Simulation summary

Formula & Symmetry & Theory & Mixing energy relative to AlGaPAs and AlInPAs in the R3m structure [meV/atom] \\
\hline
Al3In2GaP3As3 & Cm & revPBE+D3(BJ) & -3.261 \\